| Crystal | Space group | System | Functional | Remark | Result |
|---|---|---|---|---|---|
| ZnTe (F-43m) with I on 3.12% of the Te sites (5.6×10²⁰ cm⁻³) | - | periodic array of neutral dopants, at the undoped r2SCAN+rVV10 lattice, no spin-orbit coupling | r2SCAN | not checked against measurements | ratio of doped to pristine band group velocity at the Fermi level, with supercell folding corrected for 0.97; retained spectral weight (unfolded band, Fermi surface) 96 %; I contribution to the band at the Fermi level 2.6 %; band weight on replaced host atom (undoped, at FS) 1.4 % |
| zinc-blende GaP | F-43m | N on P's site next to interstitial H, charge 0, C3v symmetry, local vibrational mode: the 3rd highest of 4, 2-fold degenerate | r2SCAN | - | fractional contribution of the defect's nitrogen atom to the kinetic energy of the mode 0.86; fractional contribution of the defect's hydrogen atom to the kinetic energy of the mode 0.04; mode KE fraction on one Ga at 2.04 Å from defect N (max. of 3 values) 0.02; 2nd highest kinetic energy distribution (KED) fraction among the 3 gallium atoms 2.04 Å from the defect's nitrogen 0.02; kinetic energy fraction of the mode localised on the 3rd largest contributor of the 3 Ga neighbours at 2.04 Å from the defect N 0.02 |
| Ni/Si-terminated NiSi(010) with one Si atom 1.6 Å below the surface replaced by Ir | - | axes b < a < c | RPBE on rescaled rev-vdW-DF2 geometries | the same calculation in rev-vdW-DF2 missed its lab check on pure metals; a host atom moved far off its site; metastable, as a structure with a displaced host atom lies lower | Ir-for-Si substitution energy vs. solid iridium and silicon 0.66 eV; E_segr from a like site at 5.0 Å depth to this site (negative if exothermic) -1.53 eV |
| α-cristobalite SiO2(101) surface with 4.9 single silanols/nm² | - | etch step (*NH)2(*O)SiF + HF(g) + NH3(g) → (*NH)2SiF2 + *OH + NH3(g) (HF breaking the Si-O back bond, with NH3 as the proton's relay; NH in place of two of the site's O neighbours), 1.63 nm² cell | HSE06-D3(BJ)//r2SCAN+rVV10 | r2SCAN+rVV10 missed its lab check on barriers; a better way to the gas may need less; a higher saddle may lie on the way; a proton is already shared or passed in the adsorbed state; the products lie above the transition state; the saddle covers only a later part of the step | overall activation energy (maximum energy rise from any state to any later state, desorption included) 1.81 eV |
| the reaction Mo(acac)2* + H* → Mo(acac)* + Hacac* on Mo(111) | - | Hacac: acetylacetone (enol), acac: acetylacetonate | rev-vdW-DF2 | this method puts whole depositions too far uphill | reaction energy E_rxn, non-interacting separate adsorbates 0.88 eV |
| alpha-Al2O3 | R-3c | Ge on Al's site next to Zn on Al's site, charge -1, spin 1/2, about C3 symmetry, nucleus: O with 4 Al at 1.83 to 2.00 Å, 4.24 Å from the atom with the most spin, mean of 3 alike | DD-PBE0 on HSE06 geometries | this charge is never the stable one | ¹⁷O isotropic hyperfine coupling constant -5.93 MHz; anisotropic part b of the ¹⁷O hyperfine interaction (A∥ = a_iso + 2b) -0.77 MHz; electric quadrupole interaction constant eQV_zz/h of O-17 2.19 MHz; local spin population from Voronoi analysis 0.005 electrons |
| zirconium trialuminide | I4/mmm, tetragonal | freestanding (110) thin film (t = 1.27 nm), D023 structure, 9 atomic layers, both faces Al-terminated, 300 K, current along [1-10], by projection on atomic spheres | r2SCAN | - | G_layer/G_total (ballistic, layer 1 from the top, Al) 4.9 %; G_layer/G_total (ballistic, layer 2 from the top, Al/Zr) 19.8 %; G_layer/G_total (ballistic, layer 3 from the top, Al) 3.5 %; G_layer/G_total (ballistic, layer 4 from the top, Al/Zr) 19.9 %; G_layer/G_total (ballistic, layer 5 from the top, Al) 3.8 % |
| Zr on Mo's site beside an adatom of H in free-standing monolayer 2H-MoSe2 | - | - | HSE06 | the same atoms are lower as another defect; such sites, shapes and spins missed their lab check | Zr–H bond length to the nearest neighbor (q = +1) 2.09 angstrom; Q_B(Zr) at q = +1 1.79 e; H–Se bond length to the nearest neighbor (q = +1) 1.56 angstrom; Q_B(H) at q = +1 -0.09 e; spin magnetic moment per supercell, charge state 0 1 μ_B; Zr–H bond length to the nearest neighbor (q = 0) 2.07 angstrom |
| monoclinic gallia | - | Bi_Ga defect, on the Ga site with 6 O neighbours at a mean 2.00 Å, net spin 1 μB at charge +1 and 0 μB at charge 0 | HISS + one-dimensional multiphonon theory with HSE06 coupling | other routes probably dominate; such values missed their lab check badly, and real capture can be far faster | electron capture cross section by direct multiphonon emission at room temperature for the defect in charge state +1 6.3e-18 cm² |
| clean Si(001)-2×1 | - | reaction AsH3(g) → AsH2* + H* (dissociative adsorption; AsH2 goes to the As atom and H to the Si atom) at the two atoms of one dimer (bare Si and bare As), 2.36 nm² cell | r2SCAN+rVV10 | - | change in zero-point energy from the separated reactants to the product 0.06 eV |
| hydroxylated m-ZrO2(001) (7.5 bridging OH/nm²) after adsorption of 5.6 HCl/nm² | - | removal of one surface atom as H2O(g), 1.07 nm² cell | RPBE//r2SCAN+rVV10 | not checked against measurements; a rebuilt layer, which a real surface needn't reach; an upper bound | energy of removal at the most favourable site found, using surface ligands where any are needed 0.70 eV |
| amorphous ternary oxide containing gallium and zinc in a mole ratio of 1 to 2 | - | Zn atom (bonded to 4 O; 3.45 Å from the defect) at interstitial H (charge +1; as a hydroxyl; nearest metals Ga at 2.5 Å, Zn at 2.6 Å, Zn at 2.7 Å, Ga at 2.8 Å and Zn at 3.0 Å) | r2SCAN | not checked against measurements; a learned potential made the glass; includes a lasting rearrangement of the glass; without the cell's charged background, about 0.2 eV higher per unit of positive charge; with the core hole its sign may differ | initial-state Zn 1s binding energy relative to the average for zinc in the defect-free film 0.00 eV; initial-state contribution to the Zn 1s binding energy shift, referenced to the same atom with no defect present 0.03 eV |